| Compound | Symmetry | Case | Functional | Remark | Surface energy σ [J m⁻²] |
|---|---|---|---|---|---|
| HfW5N6 | P-31m | (10-10) surface, 4.3 Å film | SevenNet-l3i5 (machine-learned potential) | - | 1.93 |
| B27 titanium monosilicide(010) | - | 5.4 Å thin film | DFT-PBE | doubtful: it includes the strain energy of another functional's geometry | 1.91 |
| palladium diantimonide (PdSb₂) | Pa-3, cubic | (001) slab, 12.9 Å thin film | AM05 | doubtful: it includes the strain energy of another functional's geometry | 0.73 |
| ScTaB2 | Pmn21 | (100) surface, 9.4 Å film | DFT-PBE | doubtful: it includes the strain energy of another functional's geometry | 2.57 |
| MoN₂Ta(10-10) | P-3m1, trigonal | 5.0 Å thin film | DFT-PBE | doubtful: it includes the strain energy of another functional's geometry | 1.83 |
| CuNiRu₂(11-20) | R-3m, rhombohedral | 5.2 Å thin film | DFT-PBEsol | - | 2.78 |
| CsCl-type FeTi(110) | - | 12.4 Å thin film | r²SCAN+rVV10 | doubtful: it includes the strain energy of another functional's geometry | 3.21 |
| LaOS(110) | Cmce, orthorhombic | 10.7 Å thin film | DFT-r2SCAN | - | 0.97 |